Calculated properties

Crystal	Case	Method	Remark	Result
Pt(111) on a TiSi-terminated Ti5Si3(10−11) substrate	-	r2SCAN+rVV10	this method failed its lab check	reversible work per unit area to separate the interface into two free surfaces 5.77 J/m^2; equilibrium contact angle 0 °
Pd(111) on a RuO2(100) substrate	-	r2SCAN+rVV10	-	reversible work per unit area to separate the interface into two free surfaces 1.90 J/m^2; work of adhesion (capped at twice the metal surface energy) 1.90 J/m^2; equilibrium contact angle 90 °; interlayer distance at the interface 1.57 angstrom
CdSe(0001) contacted by Pt5Ga3	-	r2SCAN with HSE06 band edges	this method failed its lab check	Schottky barrier to the conduction band 0.14 eV; Schottky barrier to the valence band 1.27 eV
hexagonal KSnAs(10-10)/trigonal BaMg2Bi2(0001) stack	-	r2SCAN+rVV10	-	work per unit area to separate the interface into two free surfaces 0.64 J/m^2; shortest film–substrate distance 2.69 angstrom; interface dipole -0.41 eV
tetragonal Ca2ZnN2(001)/cubic ZnSe(100) heterojunction	-	r2SCAN+rVV10 with HSE06 band edges	-	valence band offset (Ca2ZnN2 relative to ZnSe) 0.78 eV; conduction band offset (Ca2ZnN2 relative to ZnSe) 0.03 eV
cubic NiAl(110) deposited on monoclinic TiS3(001)	-	r2SCAN+rVV10 with HSE06 band edges	this method failed a lab check: a barrier's change between two metals on one substrate	Schottky barrier to the conduction band 0.18 eV; Schottky barrier to the valence band 0.91 eV
orthorhombic YFeO3(100)/cubic C(100) stack	-	r2SCAN+rVV10	-	work per unit area to separate the interface into two free surfaces 2.20 J/m^2; shortest film–substrate distance 1.42 angstrom; interface dipole -1.08 eV
crystalline Ti3WN4/amorphous Al2O3 interface, with 4.5 O/nm² at the interface	-	r2SCAN with HSE06 band edges	a learned potential made the glass; doubtful	Schottky barrier to the valence band 3.072 eV
Sb_N substitutional defect at the interface between Pt(001) and GaN(0001)	1.42 × 10¹⁴ atoms per square centimeter	r²SCAN	a nearly equal site gives another shift; a lone dopant may differ; an idealized interface; this method failed its lab check on Si and Ge	dopant energy on the N sublattice deep inside GaN, relative to the primary interface site 4.28 eV; ΔE (replacing N in GaN atomic layer 6, with respect to the main interface site) 4.13 eV; energy with respect to the main interfacial site when substituting for nitrogen in the fourth atomic layer of GaN 3.82 eV; relative energy (N site in the 2nd atomic layer of GaN vs. main interface site) 0.22 eV; relative energy of the impurity substituting for N at the interface, referenced to the main interface site 0.00 eV
WS2 on ZrSe3	-	r2SCAN+rVV10 with HSE06 band edges	-	conduction band offset (WS2 relative to ZrSe3) 0.795 eV
tetragonal La2O2Te(101)/hexagonal MgTe(10-10) heterojunction	-	r2SCAN+rVV10 with HSE06 band edges	-	valence band offset (La2O2Te relative to MgTe) 0.33 eV; conduction band offset (La2O2Te relative to MgTe) -0.17 eV
amorphous LaYO3/GaN	-	r²SCAN	a learned potential made the glass	insulator density 5.471 g cm⁻³; electronic contribution to the insulator's dielectric constant 3.926